## S2 Se5 Te1 W4 (space group P3m1)
DFT-LDA results
volume per atom: 19.5 Å³ per atom

## TiPtO4 (space group Imm2)
r²SCAN results
remark: doubtful: it includes the strain energy of another functional's geometry
heat of formation: -1.98 eV/atom

## Hf1 Se6 Zr5 (space group P-62m)
GGA-PBEsol results
elastic constant C33: 193.7 GPa
elastic constant C44: 67.54 GPa
isotropic Poisson ratio (VRH): 0.336
isotropic aggregate VP: 4.803 km/s
polycrystalline transverse sound velocity: 2.385 km/s
Debye temperature ΘD from the average sound velocity: 284.8 K

## Au1 Mn3 N1 (space group P-4m2)
MGGAC results
largest single-site spin moment (m_max): 3.630 μB

## Sr2NiPd (space group P63/mmc)
r²SCAN results
elastic constant C13: 8.59 GPa
elastic constant C33: 33.73 GPa
elastic constant C44: 4.20 GPa
largest single-site spin moment (m_max): 0.335 μB
isotropic Poisson ratio (VRH): 0.319

## Ga1 S2 Sb1 Se1 (space group Cm)
DFT-LDA results
calculated smallest valence-to-conduction band gap at the same k-point: 0.791 eV

## Ba2IrZnSe6 (space group Fm-3m)
GGA-PBEsol results
mass density: 6.719 g/cm3
mean distance to the closest neighbouring atom: 2.689 Å
length of lattice vector a: 9.982 Å
⟨d⟩ from the Se site to its 2 NNs: 2.495 Å

## Al3 Pt1 W2 (space group R-3m)
EAM (force field) results
remark: doubtful: it relaxed to a cell whose proportions differ from the given one's by over 8%
volume per atom: 16.0 Å³ per atom

## C1 Re2 Si2 Y2 (space group C2/m), under an applied pressure of 9 GPa
r²SCAN results
calculated bandgap energy: 0.00 eV

## Lu4AlSiNO8 (space group P21/c)
r²SCAN results
remark: doubtful
direction-averaged hole mass mh (harmonic mean): 3.943 mₑ

## As3 Ga4 In1 P2 (space group Imm2)
r²SCAN results
length of lattice vector a: 3.999 Å
b lattice parameter: 20.09 Å
unit-cell parameter c: 5.658 Å
mass density: 4.971 g/cm3
mean distance to the closest neighbouring atom: 2.419 Å

## Sn4C2AsSe (space group P-6m2)
DFT-LDA results
remark: doubtful: it includes the strain energy of another functional's geometry
heat of formation: 0.60 eV/atom

## O5 Ta2 (space group P-1), constrained to the V2O5 lattice
rev-vdW-DF2 results
me*: 1.43 mₑ

## Hg1 Li2 Se3 Si1 Te1 (space group Cc)
rVV10 results
remark: doubtful: it includes the strain energy of another functional's geometry
relative energy E_rel (reference: Cm ordering): 4.862 meV per atom

## ordered Si0.5Ge0.4Sn0.1 (space group Imm2), ε_[001] = -2.4%, uniaxial
HSE results
maximum first-shell bond length around silicon: 2.534 Å
avg. transverse strain εT: 0.667 %

## Cr1 F6 Rb1 Zn1 (space group P312)
GGA-PBEsol results
heat of formation: -2.61 eV/atom